First-principles data

CuLu2O4 [I4/mmm]
functional: DFT-HSE06
size of the largest magnetic moment inside any copper atomic sphere: 0.65 Bohr magnetons

Rh5TaTi4 [P4/mmm]
functional: DFT-r2SCAN
bulk elastic modulus: 212 GPa